| crystal | system | theory | Tr(κL)/3 (r2SCAN, T = 300 K) [W/mK] | minimum principal component of κph(300 K) from the BTE at the r²SCAN level [W/mK] | κL anisotropy (max/min) at room temperature from the r²SCAN phonon BTE | average phonon broadening relative to mode frequency at room temperature from the BTE with the r2SCAN functional [%] | r2SCAN BTE coherent share of κ_lat at room temperature [%] |
|---|---|---|---|---|---|---|---|
| kesterite SnBeCu2S4 | temperature: 300 | Boltzmann equation in r2SCAN | 6.7 | 6.65 | 1.01 | 2.40 | 2.00 |